First-principles data

vdW-DF2 gives the SnAu5Y6(010) surface (space group Cmmm) (thickness t = 7.6 Å) (remark: doubtful: it includes the strain energy of another functional's geometry) a surface energy per unit area of 0.82 J/m².